Simulation summary

gaseous NbCl5(CO)
functional: PBE0-D3(BJ)
shortest Nb-Cl distance (centre to ligand): 2.250 Å
longest Nb-Cl distance (centre to ligand): 2.320 Å
Nb-C distance (centre to ligand): 2.376 Å
intrinsic atomic orbital charge on the central Nb: 1.23 e
Bader charge on the central Nb: 2.47 e

gaseous NbCl4(NHMe)⁻, doublet, anion of: tetrachloro(methylamido)niobium
functional: ωB97X-D3(BJ)
shortest Nb-Cl distance (center to ligand): 2.355 Å
longest Nb-Cl distance (center to ligand): 2.435 Å
Nb-N distance: 1.941 Å
smallest Cl-Nb-Cl angle: 90 degrees
largest Cl-Nb-Cl angle: 179 degrees
smallest Cl-Nb-N angle: 86 degrees